First-principles data

According to mBEEF, a neutral antimony antisite on the gallium site (site 2 of 5) in InGa5P3Sb3 (P1, triclinic) (24-atom supercell, referenced to the pure elements) (remark: doubtful: it includes the strain energy of another functional's geometry) has a defect formation enthalpy ΔH_f of 1.89 eV.